| Formula | Space group | Functional | Result |
|---|---|---|---|
| Ba$_{7}$SrW$_{8}$N$_{24}$ | No. 1 | HSE06 | computed E$_{g}$^SOC 2.29 eV; volumetric mass density 7.16 g/cm3; E$_{compound}$ − E$_{competing}$ phases 64 meV per atom |
| Tl24PbMg3Cl32 | Pm-3m | HSEsol | computed E$_{g}$^SOC 2.97 eV; volumetric mass density 5.26 g/cm3; E$_{compound}$ − E$_{competing}$ phases 15 meV per atom |
| Sr$_{16}$Zn$_{7}$SnP$_{16}$ | No. 1 | HSEsol | computed E$_{g}$^SOC 0.87 eV; volumetric mass density 4.04 g/cm3; E$_{compound}$ − E$_{competing}$ phases 29 meV per atom |
| CdZn$_{15}$Nb$_{8}$N$_{24}$ | No. 1 | r2SCANh | computed E$_{g}$^SOC 3.04 eV; volumetric mass density 5.93 g/cm3; E$_{compound}$ − E$_{competing}$ phases 11 meV per atom |
| Cr$_{16}$Ta$_{15}$VO$_{88}$ | No. 160 | HSE06 | computed E$_{g}$^SOC 2.94 eV |
| Ca7PbTi16O40 | Fmm2 | r2SCANh | computed E$_{g}$^SOC 3.83 eV; volumetric mass density 3.82 g/cm3; E$_{compound}$ − E$_{competing}$ phases 26 meV per atom |
| Ca$_{7}$HgGe$_{16}$O$_{40}$ | No. 1 | HSE06 | computed E$_{g}$^SOC 4.21 eV; volumetric mass density 5.17 g/cm3; E$_{compound}$ − E$_{competing}$ phases 11 meV per atom |
| AgCu$_{23}$Ta$_{8}$Se$_{32}$ | No. 111 | r2SCANh | computed E$_{g}$^SOC 2.36 eV; volumetric mass density 6.18 g/cm3; E$_{compound}$ − E$_{competing}$ phases 1 meV per atom |
| Mg$_{8}$Hg$_{7}$SnO$_{16}$ | No. 12 | B3LYP | computed E$_{g}$^SOC 0.98 eV; volumetric mass density 7.34 g/cm3; E$_{compound}$ − E$_{competing}$ phases 168 meV per atom |
| LaY$_{7}$Ta$_{24}$N$_{48}$ | No. 8 | r2SCANh | computed E$_{g}$^SOC 1.40 eV; volumetric mass density 10.55 g/cm3; E$_{compound}$ − E$_{competing}$ phases 62 meV per atom |
| (NO$_{2}$)$_{8}$Sb$_{7}$(AsF$_{6}$)F$_{42}$ | No. 71 | HSE06 | computed E$_{g}$^SOC 5.60 eV |
| RaCa7Zr12O32 | Cm | HSE06 | computed E$_{g}$^SOC 5.31 eV |
| Sr$_{8}$Pt$_{8}$Te$_{7}$SeO$_{48}$ | No. 149 | r2SCANh | computed E$_{g}$^SOC 3.56 eV; volumetric mass density 6.60 g/cm3; E$_{compound}$ − E$_{competing}$ phases 14 meV per atom |
| In$_{24}$Al$_{7}$BN$_{32}$ | No. 1 | r2SCANh | computed E$_{g}$^SOC 1.23 eV; volumetric mass density 6.32 g/cm3; E$_{compound}$ − E$_{competing}$ phases 107 meV per atom |
| CSe$_{15}$O$_{32}$ | No. 8 | HSE06+D3 | computed E$_{g}$^SOC 4.62 eV; volumetric mass density 4.16 g/cm3; E$_{compound}$ − E$_{competing}$ phases 30 meV per atom |
| Ga$_{24}$HfSi$_{5}$O$_{48}$ | No. 10 | r2SCANh | computed E$_{g}$^SOC 4.36 eV; volumetric mass density 5.56 g/cm3; E$_{compound}$ − E$_{competing}$ phases 70 meV per atom |